Simulation summary

Ti on Mo's site beside O on S's site in free-standing monolayer 2H-MoS2; rev-vdW-DF2 (remark: such values missed their lab check); transition level above valence band (0/-1): 0.78 eV; transition level below conduction band (0/-1): 0.95 eV; transition level relative to the vacuum level (0/-1): -5.38 eV; transition level above valence band (-1/-2): 1.76 eV; transition level below conduction band (-1/-2): -0.03 eV; transition level relative to the vacuum level (-1/-2): -4.40 eV
gas-phase ion-pair formation e⁻ + Si(vinyl)Cl → Si(vinyl)⁺ + Cl⁻ + e⁻; ωB97M-V//ωB97X-D3(BJ) (remark: not checked against measurements); thermochemical threshold energy at 0 K: 7.59 eV
gaseous SiCl2(thf), name: dichloro(tetrahydrofuran)silicon; ωB97X-D3(BJ); zero-point energy: 3.369 eV
magnesium oxide, titanium incorporated on the magnesium sublattice, most stable configuration of each charge state; r²SCAN (remark: not checked against measurements); relaxation volume (charge 0): 3.8 Å³
gas-phase silylation Ru(C2H5)Cp(CO)2 + SiHCl3 → Ru(SiCl3)Cp(CO)2 + C2H6; PBE0-D3(BJ)//ωB97X-D3(BJ) (remark: not checked against measurements; part of the path wasn't followed, so the barrier may be higher); activation enthalpy at 298 K (from separated reactants, singlet path): 136.9 kJ/mol
the reaction CH2C* → CH2* + C* on Ni(111); optB88-vdW//rev-vdW-DF2 (remark: not checked against measurements); reaction energy (each species adsorbed separately): 0.86 eV
adsorbate-free Si(001)-(2×1), reaction SiH2Cl2(g) → SiHCl2* + H* (dissociative adsorption) at facing atoms of two dimer rows (bare Si and bare Si), 2.36 nm² surface cell; HSE06-D3(BJ)//r²SCAN+rVV10 (remark: not checked against measurements); adsorption energy before reaction (negative if bound): -0.62 eV
gaseous PtI3⁺, triplet, rearranged, cation of: platinum triiodide; ωB97X-D3(BJ) (remark: a ground state's spin is unsure); zero-point energy: 0.051 eV
CO on Ru(0001), surface cell area 1.02 nm²; optB88-vdW//rev-vdW-DF2; mean adsorption energy per adsorbate (negative if bound) (12.8 per nm²): -1.71 eV; mean adsorption energy per adsorbate (negative if bound) (15.7 per nm²): -1.39 eV
polar o-ZrO₂ co-doped with cation-site Nb (12.5%) and anion-site N (6.25%), no applied stress, one SQS realization with cell contents Zr₂₈Nb₄O₆₀N₄; r²SCAN+rVV10 (remark: not checked against measurements); Hill bulk modulus: 211 GPa; Hill shear modulus: 109 GPa
gaseous GeMe2(NMe2), name: (dimethylamido)dimethylgermanium; ωB97M-V without VV10//ωB97X-D3(BJ) (remark: not checked against measurements); mean static electronic polarizability: 15.1 Å³
amorphous InGaZnO₄ (a-InGaZnO₄), In atom (neighbours O at 2.09, 2.10, 2.12, 2.17 and 2.50 Å; nearest metal In at 3.18 Å; 2.4 Å from the defect) at an O vacancy (charge +2; the missing O was bonded to 3 In and 1 Zn; nearest metals In at 2.1 Å, Zn at 2.2 Å, In at 2.4 Å, In at 2.9 Å and Ga at 3.0 Å); HSE06 on r²SCAN geometries (remark: such values missed their lab check, which had only other elements; a learned potential made the glass); quadrupole coupling C_Q of ¹¹⁵In: 413 MHz; field-gradient asymmetry η: 0.68